amorphous In-Ga-Zn oxide (In:Ga:Zn = 1:1:2), Ga atom (bonded to 4 O; 2.91 Å from the defect) at an O vacancy holding two H (charge 0; as two H on metals; the missing O was bonded to 3 In and 1 Zn; nearest metals In at 2.1 Å, Zn at 2.3 Å, In at 2.5 Å, In at 2.6 Å and Zn at 3.4 Å)
functional: r2SCAN
remark: not checked against measurements; a learned potential made the glass; includes a lasting rearrangement of the glass; with the core hole its sign may differ
initial-state Ga 1s core-level shift (CLS) from the mean Ga binding energy in the defect-free film: 0.30 eV
change in the atom's initial-state Ga 1s binding energy on introducing the defect: -0.04 eV

unsupported (100) nanosheet of 6 cation layers taken from the θ polymorph of Al₂O₃ (C2/m), indices based on a 11.8 × 2.9 × 5.6 Å unit cell, 2×1 supercell, coverage of 5 H₂O per 33 Å² on each side
functional: r2SCAN+rVV10
remark: not checked against measurements; some molecules are loosely bound and turn easily; sensitive to the arrangement of H
average bond length d_avg of O coordinated to 3 metal atoms at the surface with higher E_vac: 1.88 Å
⟨q_Bader⟩ of O bound to 3 cations at the higher-E_vac surface: -1.65 e
mean Bader charge of H2O bound to no cations (at the face with the higher vacuum level): -0.01 e
⟨d(H₂O–cation)⟩ for H₂O bound to 1 cation (higher-vacuum-level surface): 2.07 Å
mean q_Bader of H₂O bound to 1 cation (face with higher E_vac): -0.03 e

interstitial O in loosely packed, low-density amorphous InGaZnO₄ (5.24 g/cm³), peroxide when q = 0, with d(O–In) = 2.18, 2.21 Å for one O, d(O–Ga) = 1.96 Å and d(O–In) = 2.22 Å for the other
functional: r2SCAN
remark: a learned potential made the glass; not checked against measurements, and a related check on crystals missed; one site in one model
(0/2-) defect level above the top of the valence band: 0.18 eV

amorphous In-Ga-Zn oxide (In:Ga:Zn = 1:3:2), Ga atom (neighbours O at 1.82, 1.82 and 1.83 Å; H at 1.69 Å; nearest metal Zn at 2.97 Å; 1.69 Å from the defect) at an O vacancy holding one H (charge +1; as H on metal; the missing O was bonded to 2 In, 1 Ga and 1 Zn; nearest metals Ga at 1.7 Å, In at 2.1 Å, In at 2.6 Å, Zn at 2.6 Å and Ga at 3.7 Å)
functional: HSE06 on r2SCAN geometries
remark: such values missed their lab check; a learned potential made the glass
⁷¹Ga quadrupole coupling constant (C_Q): 18.8 MHz
electric field gradient asymmetry parameter: 0.27